Calculated properties

formula, case, method, remark, result
unsupported 4-cation-layer (011) slab cleaved from ferroelectric o-ZrO2 (Pca21), "P along c, 1 F⁻ adsorbed on the P+ surface and 1 F substituting for O on the P− surface per 38 Å²", r²SCAN+rVV10, the same calculation in HSE06 missed its lab check; the k-mesh can miss a band edge, ionisation energy from the bulk band edge (polarisation's positive face) 8.43 eV; bulk-based ionization potential (IP) of the negative polar face 6.63 eV
a free-standing (110) film of 6 cation layers cut from tetragonal (P42/nmc) HfO2, "indexed on a 3.6 × 3.6 × 5.2 Å cell, with 2 HCl taken up on each face per 26 Å² cell", HSE06 on r²SCAN+rVV10 geometries, not checked against measurements; it may have no barrier to the lower form; sensitive to the arrangement of H; only metastable; the k-mesh can miss a band edge, two-surface average ionization energy (IE) 8.68 eV; E_ea averaged over the two sides 3.37 eV; calculated E_g (counting any surface states) 5.30 eV
unsupported 6-cation-layer (001) slab cleaved from ferroelectric o-Hf0.5Zr0.5O2 (Pca21), "polarization along c, Hf and Zr on alternating planes, (1×2) surface cell of 53 Å² with 1 OH⁻ bound to the positive side and 1 H⁺ to the negative side", one-shot HSE06 on r²SCAN+rVV10 orbitals and geometries, not checked against measurements; sensitive to the arrangement of H; the k-mesh can miss a band edge, ionization potential (IP) on the positive-polarization side 8.72 eV; ionization energy of the negative polar surface 7.69 eV; electron affinity E_vac − E_C on the side with positive bound polarization charge 3.53 eV; electron affinity (EA) on the face with negative polarisation charge 2.49 eV; calculated E_g (counting any surface states) 5.19 eV
a free-standing (112) film of 6 cation layers cut from anatase (I41/amd) TiO2, "at -2% biaxial strain, bare", r²SCAN+rVV10, not checked against measurements; the k-mesh can miss a band edge, two-surface average ionization energy (IE) 8.16 eV; E_ea averaged over the two sides 5.46 eV; calculated E_g (counting any surface states) 2.70 eV